Relaxed structures from a DFT study of Ge on Al's site at the Sb core of the 30° Shockley partial in AlSb (F-43m)

They can include metastable forms and reference structures, such as a clean host or a free molecule. Learned potentials proposed many of the starting structures, and made any amorphous part.

The defect in the dipole's cell (Al287GeSb288, charge -1), relaxed in r2SCAN:
576
Lattice="23.3494 -21.4254 1.0394 22.1577 21.4254 -0.9375 0 0 17.4789" pbc="T T T"
Sb 13.614 10.245 -0.397
Al 16.154 11.129 -0.26
Al 31.321 11.151 -0.333
Sb 18.729 6.679 -0.21
Sb 26.319 6.682 -0.177
Al 21.257 7.563 -0.174
Al 28.834 7.574 -0.237
Sb 21.234 10.239 -0.188
Sb 28.804 10.255 -0.241
Al 23.759 11.131 -0.183
Sb 16.183 13.812 -0.231
Al 18.722 14.698 -0.152
Al 26.286 14.712 -0.179
Sb 23.876 3.112 -0.09
Al 18.788 4.002 -0.138
Al 26.389 4.006 -0.117
Sb 23.768 13.806 -0.143
Sb 18.787 17.374 -0.058
Sb 26.323 17.381 -0.094
Al 16.463 0.437 0.026
Al 24.006 0.438 0.042
Al 21.325 18.282 -0.028
Sb 13.975 -0.464 0.11
Al 14.116 -3.131 0.275
Al 29.271 -3.12 0.255
Sb 31.912 -7.568 0.425
Sb 34.462 -3.913 0.418
Ge 11.661 -6.701 0.463
Al 34.444 -6.619 0.527
Sb 11.603 -4.04 0.476
Sb 9.142 -7.596 0.631
Al 6.674 -3.114 0.785
Al 37.022 -3.067 0.914
Sb 6.793 -0.442 0.965
Al 4.319 0.464 1.022
Sb 44.872 -0.463 1.189
Al 42.381 0.447 1.246
Sb 4.625 3.13 1.325
Sb 37.187 -0.406 1.37
Al 7.211 3.963 1.414
Sb 7.251 6.657 1.507
Al 37.578 4.078 1.62
Sb 37.623 6.741 1.659
Al 9.799 7.53 1.702
Sb 12.432 3.042 1.843
Sb 35.07 3.26 1.812
Al 32.586 7.622 1.804
Sb 32.563 10.287 1.836
Al 12.344 11.165 1.763
Sb 10.297 -0.619 1.911
Sb 14.909 6.671 1.87
Sb 30.094 6.686 1.94
Sb 17.431 10.243 1.937
Al 14.946 3.987 1.957
Al 30.158 4.007 2.005
Sb 22.529 6.673 2.018
Al 17.442 7.563 1.96
Al 25.049 7.562 2.008
Sb 25.019 10.236 1.997
Al 19.964 11.131 1.994
Al 27.536 11.129 1.956
Sb 19.984 13.808 2.034
Sb 27.541 13.798 1.982
Sb 32.739 -0.455 2.12
Sb 20.074 3.115 2.068
Sb 27.654 3.11 2.07
Al 22.595 3.999 2.081
Al 22.513 14.705 2.052
Sb 22.568 17.38 2.146
Al 25.096 18.293 2.119
Sb 25.306 -0.459 2.22
Al 20.211 0.445 2.229
Al 27.814 0.436 2.182
Sb 17.697 -0.441 2.26
Al 12.663 0.384 2.286
Sb 20.397 -18.297 2.401
Al 22.92 -17.394 2.367
Sb 22.994 -14.717 2.447
Al 22.995 -6.687 2.45
Sb 22.931 -4.015 2.374
Al 17.862 -3.108 2.39
Al 25.453 -3.13 2.381
Al 17.976 -13.805 2.507
Al 25.525 -13.827 2.461
Sb 17.982 -11.134 2.531
Sb 25.55 -11.149 2.487
Al 28.086 -10.271 2.537
Al 20.5 -10.247 2.484
Sb 20.473 -7.574 2.463
Sb 28.075 -7.591 2.503
Al 15.428 -6.661 2.518
Sb 15.352 -4 2.48
Sb 30.565 -4.016 2.482
Al 33.09 -3.08 2.534
Al 12.916 -10.265 2.638
Al 30.607 -6.694 2.584
Al 35.05 0.72 2.62
Sb 33.169 -11.192 2.693
Sb 12.899 -7.569 2.664
Sb 35.715 -7.56 2.744
Al 10.352 -3.108 2.704
Al 7.889 -6.704 2.874
Sb 7.882 -4.06 2.939
Al 38.264 -6.703 2.983
Sb 38.321 -4.023 3.074
Al 40.884 -3.145 3.175
Sb 3.108 -0.452 3.225
Al 8.214 0.394 3.151
Al 0.608 0.453 3.3
Sb 41.138 -0.475 3.41
Al 38.644 0.397 3.509
Sb 8.492 3.058 3.614
Sb 38.801 3.099 3.753
Al 36.36 7.634 3.848
Al 11.064 3.896 3.949
Sb 11.074 6.606 3.924
Al 33.867 4.184 4.006
Sb 33.828 6.825 3.996
Al 13.606 7.545 4.03
Sb 13.613 10.244 3.974
Al 31.305 11.147 4.046
Al 28.831 7.571 4.131
Sb 28.796 10.243 4.13
Al 16.151 11.134 4.111
Sb 16.175 13.819 4.142
Sb 16.254 3.108 4.178
Sb 31.426 3.11 4.176
Al 18.784 3.998 4.235
Al 26.385 3.998 4.249
Sb 18.725 6.675 4.16
Sb 26.319 6.673 4.19
Al 21.254 7.561 4.196
Sb 21.233 10.237 4.18
Al 23.758 11.13 4.187
Sb 23.775 13.806 4.223
Al 18.716 14.701 4.222
Al 26.297 14.707 4.192
Al 31.521 0.411 4.329
Sb 23.875 3.108 4.274
Sb 18.774 17.378 4.323
Sb 26.331 17.381 4.285
Al 21.313 18.284 4.344
Sb 21.524 -0.452 4.402
Sb 29.023 -0.462 4.41
Al 16.401 0.441 4.439
Al 24.031 0.436 4.39
Sb 24.171 -18.292 4.544
Al 21.654 -3.123 4.544
Al 19.145 -17.401 4.602
Al 26.715 -17.397 4.556
Sb 26.787 -14.717 4.647
Al 21.736 -13.826 4.639
Sb 24.262 -7.583 4.643
Al 19.197 -6.682 4.638
Sb 19.141 -4.012 4.57
Sb 26.734 -4.028 4.588
Al 29.258 -3.125 4.631
Sb 13.883 -0.461 4.551
Sb 19.216 -14.721 4.674
Al 29.334 -13.844 4.717
Sb 29.364 -11.156 4.735
Sb 21.755 -11.148 4.666
Al 24.281 -10.259 4.668
Al 16.719 -10.245 4.719
Sb 16.676 -7.576 4.698
Al 26.792 -6.703 4.674
Al 14.088 -3.121 4.678
Sb 14.202 -11.124 4.803
Sb 31.916 -7.565 4.794
Sb 34.48 -3.911 4.783
Al 31.904 -10.263 4.853
Al 11.604 -6.653 4.881
Al 34.45 -6.618 4.893
Sb 11.582 -3.983 4.901
Sb 9.129 -7.615 5.027
Al 6.692 -3.138 5.171
Al 35.106 0.721 5.234
Al 37.061 -3.101 5.261
Sb 6.915 -0.465 5.338
Al 4.413 0.456 5.41
Sb 44.828 -0.459 5.564
Al 42.328 0.448 5.641
Sb 37.415 -0.473 5.718
Sb 4.634 3.13 5.698
Al 7.2 3.995 5.776
Al 37.601 4.088 5.949
Sb 7.249 6.679 5.875
Sb 37.625 6.752 6.009
Sb 35.112 3.239 6.134
Al 9.798 7.538 6.072
Al 12.344 11.168 6.133
Sb 12.393 3.037 6.223
Sb 14.898 6.656 6.244
Al 32.578 7.632 6.209
Sb 32.565 10.29 6.218
Al 14.937 3.968 6.331
Al 30.147 4.009 6.342
Sb 30.088 6.685 6.309
Al 17.435 7.553 6.33
Sb 17.427 10.235 6.304
Al 27.53 11.119 6.328
Sb 20.085 3.115 6.434
Sb 27.645 3.108 6.439
Al 22.603 3.999 6.45
Sb 22.53 6.672 6.386
Al 25.05 7.558 6.375
Sb 25.014 10.231 6.367
Al 19.961 11.123 6.362
Sb 19.985 13.801 6.399
Sb 27.519 13.787 6.37
Al 22.513 14.7 6.418
Sb 32.956 -0.393 6.475
Sb 22.564 17.375 6.51
Al 25.088 18.29 6.489
Sb 17.768 -0.454 6.584
Sb 25.275 -0.465 6.6
Al 20.263 0.446 6.572
Al 27.772 0.434 6.578
Al 22.914 -17.394 6.739
Sb 22.927 -4.018 6.742
Sb 20.385 -18.296 6.774
Sb 22.99 -14.716 6.818
Al 25.523 -13.824 6.831
Sb 20.463 -7.575 6.826
Al 22.986 -6.691 6.816
Sb 15.383 -4.035 6.83
Sb 30.589 -3.993 6.846
Al 17.881 -3.123 6.752
Al 25.447 -3.135 6.751
Al 12.644 0.408 6.789
Al 17.979 -13.8 6.869
Sb 17.978 -11.13 6.896
Sb 25.55 -11.145 6.857
Al 28.088 -10.265 6.91
Al 20.496 -10.247 6.851
Sb 28.083 -7.581 6.874
Al 15.427 -6.7 6.898
Al 33.12 -3.044 6.891
Al 12.933 -10.286 7.005
Sb 12.928 -7.629 6.983
Al 30.618 -6.678 6.952
Sb 33.169 -11.187 7.064
Sb 35.712 -7.557 7.116
Al 7.868 -6.745 7.237
Al 10.377 -3.25 7.205
Sb 7.867 -4.092 7.335
Al 38.258 -6.698 7.363
Sb 38.302 -4.016 7.469
Al 40.861 -3.132 7.554
Sb 3.105 -0.452 7.563
Al 0.613 0.457 7.637
Al 7.999 0.461 7.63
Sb 41.042 -0.453 7.816
Sb 10.38 -0.656 7.875
Al 38.541 0.482 7.96
Sb 8.459 3.1 7.989
Sb 38.778 3.159 8.134
Al 36.365 7.604 8.219
Al 11.056 3.908 8.338
Al 33.863 4.056 8.349
Sb 11.066 6.614 8.297
Sb 13.612 10.244 8.343
Sb 33.852 6.727 8.353
Al 13.603 7.546 8.402
Al 31.293 11.149 8.413
Sb 16.278 3.109 8.543
Sb 31.388 3.132 8.535
Sb 18.731 6.682 8.529
Al 28.825 7.558 8.503
Sb 28.792 10.229 8.5
Al 16.153 11.127 8.479
Sb 16.182 13.81 8.507
Al 31.602 0.469 8.617
Sb 23.877 3.106 8.646
Al 18.8 4.008 8.599
Al 26.388 3.998 8.621
Sb 26.312 6.671 8.561
Al 21.259 7.564 8.564
Sb 21.231 10.238 8.551
Al 23.755 11.128 8.557
Sb 23.758 13.802 8.599
Al 18.722 14.697 8.586
Al 26.276 14.701 8.568
Sb 29.094 -0.454 8.746
Sb 18.78 17.373 8.679
Sb 26.305 17.372 8.658
Al 21.316 18.282 8.709
Sb 21.517 -0.454 8.781
Al 16.568 0.449 8.775
Al 24.019 0.434 8.771
Sb 24.172 -18.29 8.911
Al 26.714 -17.394 8.927
Sb 19.148 -4.019 8.941
Al 21.657 -3.125 8.915
Sb 14.111 -0.49 8.858
Al 19.142 -17.39 8.977
Sb 19.209 -14.711 9.046
Sb 26.786 -14.716 9.014
Al 21.732 -13.82 9.009
Sb 21.752 -11.142 9.035
Al 24.279 -10.255 9.037
Sb 24.26 -7.579 9.01
Al 19.203 -6.69 9.014
Al 26.793 -6.698 9.042
Sb 26.74 -4.021 8.955
Al 14.14 -3.167 9.028
Al 29.269 -3.122 8.994
Al 29.334 -13.849 9.097
Sb 29.363 -11.16 9.109
Al 16.713 -10.258 9.092
Sb 16.69 -7.589 9.076
Sb 14.201 -11.157 9.177
Al 31.901 -10.263 9.224
Sb 31.911 -7.565 9.165
Al 11.686 -6.854 9.226
Sb 11.709 -4.231 9.249
Sb 34.462 -3.911 9.158
Al 34.444 -6.617 9.266
Sb 9.139 -7.624 9.39
Al 6.654 -3.131 9.543
Al 37.022 -3.065 9.651
Sb 6.72 -0.45 9.768
Al 4.262 0.474 9.811
Sb 44.857 -0.462 9.907
Al 42.371 0.451 9.972
Sb 37.187 -0.403 10.105
Sb 4.611 3.136 10.079
Al 7.192 3.978 10.184
Sb 7.244 6.667 10.259
Al 37.575 4.085 10.359
Sb 37.616 6.75 10.399
Sb 35.069 3.261 10.55
Al 9.794 7.535 10.452
Al 32.583 7.616 10.543
Al 12.343 11.166 10.503
Sb 12.442 3.062 10.577
Sb 14.913 6.675 10.61
Sb 32.569 10.274 10.567
Al 14.969 3.994 10.695
Al 30.157 4.001 10.745
Sb 30.092 6.677 10.679
Al 17.447 7.565 10.701
Al 25.05 7.561 10.747
Sb 17.43 10.244 10.677
Sb 25.016 10.234 10.737
Al 19.963 11.129 10.735
Al 27.532 11.123 10.692
Sb 27.528 13.792 10.733
Sb 20.087 3.117 10.804
Sb 27.652 3.106 10.81
Al 22.604 4.002 10.819
Sb 22.532 6.675 10.756
Sb 19.979 13.806 10.775
Al 22.507 14.7 10.796
Sb 10.441 -0.679 10.862
Sb 32.737 -0.454 10.861
Al 27.813 0.433 10.923
Sb 22.548 17.374 10.886
Al 25.069 18.286 10.864
Sb 17.79 -0.455 10.986
Sb 25.304 -0.461 10.961
Al 12.841 0.432 11
Al 20.277 0.448 10.962
Sb 20.392 -18.294 11.138
Al 22.915 -17.39 11.106
Sb 22.931 -4.016 11.114
Al 17.896 -3.125 11.125
Al 25.453 -3.132 11.121
Sb 22.99 -14.713 11.185
Al 17.972 -13.803 11.247
Al 25.521 -13.825 11.201
Sb 25.546 -11.147 11.226
Al 20.495 -10.247 11.224
Sb 20.466 -7.574 11.205
Sb 28.072 -7.59 11.244
Al 22.989 -6.689 11.19
Sb 15.403 -4.042 11.21
Sb 30.563 -4.014 11.222
Sb 17.976 -11.132 11.272
Al 28.083 -10.271 11.282
Al 15.435 -6.709 11.27
Al 30.605 -6.693 11.325
Al 33.089 -3.079 11.274
Sb 33.166 -11.189 11.435
Al 12.945 -10.321 11.391
Sb 12.952 -7.675 11.408
Al 10.424 -3.301 11.395
Al 35.051 0.72 11.358
Sb 35.715 -7.559 11.483
Al 7.876 -6.73 11.586
Al 38.264 -6.703 11.722
Sb 7.891 -4.073 11.681
Sb 38.319 -4.022 11.812
Al 40.88 -3.144 11.914
Al 8.163 0.384 11.927
Sb 3.019 -0.458 11.968
Al 0.544 0.461 12.034
Sb 41.136 -0.473 12.143
Al 38.643 0.399 12.246
Sb 8.514 3.041 12.352
Sb 38.797 3.102 12.492
Al 36.364 7.622 12.609
Al 11.09 3.89 12.711
Al 33.867 4.18 12.746
Sb 11.078 6.601 12.662
Sb 33.828 6.821 12.735
Sb 13.612 10.244 12.713
Al 13.608 7.547 12.771
Al 31.303 11.139 12.768
Sb 16.277 3.114 12.915
Sb 31.425 3.108 12.918
Sb 18.733 6.682 12.899
Sb 26.319 6.672 12.93
Al 21.26 7.565 12.935
Al 28.831 7.567 12.868
Sb 21.236 10.24 12.921
Sb 28.796 10.237 12.865
Al 16.151 11.135 12.851
Al 23.76 11.131 12.927
Sb 16.173 13.819 12.882
Al 26.293 14.707 12.935
Sb 23.876 3.108 13.016
Al 18.8 4.007 12.971
Al 26.385 3.998 12.989
Sb 23.773 13.805 12.969
Al 18.713 14.7 12.963
Sb 26.326 17.377 13.015
Al 16.507 0.448 13.139
Al 24.039 0.437 13.138
Al 31.519 0.41 13.072
Sb 18.766 17.376 13.063
Al 21.303 18.283 13.087
Sb 14.031 -0.467 13.23
Sb 21.536 -0.451 13.16
Sb 29.02 -0.462 13.153
Sb 24.157 -18.289 13.286
Al 19.141 -17.399 13.341
Al 26.702 -17.39 13.309
Sb 19.152 -4.015 13.32
Sb 26.731 -4.026 13.33
Al 21.662 -3.122 13.289
Sb 19.213 -14.718 13.415
Sb 26.781 -14.712 13.388
Al 21.733 -13.823 13.379
Sb 21.751 -11.145 13.407
Al 24.278 -10.258 13.408
Sb 24.259 -7.582 13.383
Al 19.205 -6.684 13.393
Al 26.79 -6.702 13.415
Al 14.123 -3.139 13.372
Al 29.256 -3.125 13.372
Al 29.332 -13.851 13.476
Sb 29.363 -11.161 13.481
Al 16.722 -10.249 13.471
Sb 16.686 -7.582 13.46
Sb 31.915 -7.565 13.534
Sb 34.479 -3.911 13.523
Sb 14.21 -11.141 13.575
Al 31.902 -10.264 13.596
Al 11.651 -6.761 13.564
Al 34.449 -6.618 13.633
Sb 11.665 -4.125 13.584
Sb 9.139 -7.625 13.742
Al 6.676 -3.11 13.893
Al 37.061 -3.101 14.002
Al 35.109 0.719 13.974
Sb 6.791 -0.44 14.087
Al 4.316 0.464 14.133
Sb 44.803 -0.46 14.312
Al 42.309 0.448 14.385
Sb 4.627 3.128 14.437
Sb 37.421 -0.473 14.458
Al 7.22 3.939 14.542
Sb 7.255 6.64 14.619
Al 37.603 4.081 14.697
Sb 37.63 6.744 14.765
Al 9.799 7.526 14.815
Sb 10.295 -0.624 14.932
Sb 35.113 3.236 14.875
Al 32.579 7.624 14.948
Sb 32.562 10.284 14.947
Al 12.342 11.165 14.873
Sb 12.439 3.04 14.956
Sb 14.911 6.67 14.98
Sb 30.087 6.686 15.049
Sb 17.432 10.242 15.044
Al 14.954 3.986 15.067
Al 30.147 4.009 15.083
Sb 22.534 6.677 15.127
Al 17.444 7.563 15.069
Al 25.054 7.564 15.115
Sb 25.022 10.238 15.107
Al 19.965 11.127 15.103
Al 27.539 11.129 15.06
Sb 19.984 13.803 15.14
Sb 27.545 13.798 15.109
Sb 32.957 -0.394 15.215
Sb 20.085 3.118 15.177
Sb 27.644 3.109 15.181
Al 22.604 4.002 15.191
Al 22.511 14.701 15.159
Sb 22.563 17.375 15.248
Al 25.087 18.289 15.22
Sb 17.761 -0.446 15.347
Al 20.259 0.449 15.327
Al 27.771 0.435 15.324
Sb 25.273 -0.462 15.352
Al 12.67 0.376 15.371
Sb 20.378 -18.297 15.514
Al 22.905 -17.392 15.481
Sb 22.926 -4.016 15.491
Al 17.884 -3.114 15.494
Al 25.447 -3.132 15.496
Sb 22.987 -14.714 15.557
Al 17.981 -13.803 15.615
Al 25.519 -13.821 15.573
Sb 17.982 -11.132 15.645
Sb 25.55 -11.143 15.596
Al 20.5 -10.246 15.597
Sb 20.471 -7.573 15.578
Sb 28.084 -7.58 15.613
Al 22.992 -6.688 15.562
Sb 15.379 -4.013 15.57
Sb 30.589 -3.993 15.586
Al 33.12 -3.045 15.632
Al 28.088 -10.263 15.651
Al 15.443 -6.673 15.655
Al 30.619 -6.678 15.692
Al 10.374 -3.132 15.722
Sb 33.168 -11.196 15.802
Al 12.928 -10.306 15.78
Sb 12.926 -7.629 15.756
Sb 35.71 -7.56 15.856
Al 7.89 -6.697 15.927
Sb 7.892 -4.053 16.043
Al 38.256 -6.699 16.104
Sb 38.301 -4.017 16.211
Al 40.861 -3.134 16.298
Sb 3.069 -0.455 16.306
Al 8.248 0.35 16.312
Al 0.59 0.459 16.384
Sb 41.046 -0.457 16.568
Al 38.543 0.474 16.707
Sb 8.512 3.029 16.735
Sb 38.782 3.15 16.878
Sb 11.078 6.603 17.032
Al 36.366 7.605 16.971
Al 11.078 3.892 17.072
Al 33.866 4.056 17.09
Sb 33.853 6.729 17.095
Al 13.607 7.547 17.139
Sb 16.265 3.107 17.285
Sb 31.389 3.135 17.275
Al 31.604 0.47 17.357
Sb 29.098 -0.452 17.486
Sb 21.498 -0.449 17.54
Sb 24.169 -18.29 17.647
Al 19.143 -17.395 17.72
Al 26.714 -17.393 17.665
Sb 19.134 -4.007 17.693
Sb 26.743 -4.019 17.696
Al 21.649 -3.119 17.661
Sb 19.215 -14.715 17.788
Sb 26.787 -14.715 17.753
Al 29.339 -13.857 17.829
Al 21.735 -13.823 17.752
Sb 29.365 -11.166 17.844
Sb 21.758 -11.145 17.777
Al 16.719 -10.251 17.838
Al 24.283 -10.256 17.779
Sb 16.692 -7.578 17.826
Sb 24.266 -7.579 17.752
Al 19.208 -6.678 17.761
Al 26.797 -6.696 17.782
Sb 14.205 -11.148 17.942
Al 31.903 -10.267 17.961
